Simulation summary

At the PET-OMAD-S (machine-learned potential) level, AlIrTiCa (space group P4₂22) shows an E_f of -0.30 eV/atom.
At the optB88-vdW level, IrRb₄S₄ (space group C2/m) (remark: not the ground state; doubtful: it includes the strain energy of another functional's geometry) shows an E_f of -0.92 eV/atom.
According to PBEsol, SnTe₂ (space group Pnnm) has an E_f of -0.07 eV/atom.
According to PBEsol, AlZn₃Pd₄ (space group I4/mmm) has an E_f of -0.66 eV/atom.
At the BEEF-vdW level, Ti₂CoTe₄ (space group C2/m) shows an E_f of -0.47 eV/atom.
At the r2SCAN level, a sheet of WReO6 shows an E_f of -1.85 eV/atom.
At the LDA level, Cu₅AgRu₂ (space group P3m1) (remark: doubtful: it includes the strain energy of another functional's geometry) shows an E_f of 0.26 eV/atom.
At the HSE06 level, Bi₄Ga₈As₃Sb (space group P3m1) (remark: doubtful: it includes the strain energy of another functional's geometry) shows an E_f of -0.15 eV/atom.
At the r2SCAN level, GaIn₅N₃As₃ (space group P3m1) shows an E_f of 0.19 eV/atom.
According to r²SCAN+D3(BJ), 1T-SnSe₂ (space group P3̄m1) has an E_f of -0.44 eV/atom. Experimentally, it has a formation enthalpy of -0.4308 eV/atom (298 K).
At the LDA level, ZnPtMnTi (space group I4̄m2) (remark: doubtful: it includes the strain energy of another functional's geometry) shows an E_f of -0.38 eV/atom.
At the PET-OMat-S (machine-learned potential) level, NiPt₄Ti₅Ge₅ (space group R3m) shows an E_f of -0.82 eV/atom.